Ru(acac)(CO) adsorbed on Ru(0001), acac: acetylacetonate by rev-vdW-DF2 => internal Ru-C bond length of the adsorbate 2.02 Å